Calculated properties

- gas-phase reaction Nb(OH)F4 + H2O → Nb(OH)2F3 + HF: PBE0-D3(BJ)//ωB97X-D3(BJ) (remark: the same calculation in ωB97M-V missed its lab check on activation energies; the saddle lies below the separated products) ΔH‡ (298 K, singlet path, vs. separated reactants) 3.2 kJ mol⁻¹